Calculated properties

Task: estimate the r²SCAN result for TiNi6Ge [P4/mmm].
Answer: real part of the dielectric function at 633 nm -12 and ε″(633 nm) 37